With r2SCAN+rVV10, we obtain for the reaction B(C2H5)3(g) → B(C2H5)2* + C2H5* (dissociative adsorption; B(C2H5)2 goes to the N rest atom and C2H5 to the Ga adatom) at an adatom and the nearest rest atom (bare Ga and bare N) on clean GaN(000-1)-2×2 with Ga adatoms (1.05 nm² cell) a d(B–N) at the TS (bond formed) of 1.65 Å, a d(C–Ga) at the TS (bond formed) of 2.27 Å, a TS bond length of the B–C bond that is cleaved of 1.94 Å and a lower bound on ν_imag at the transition state of 469 cm⁻¹.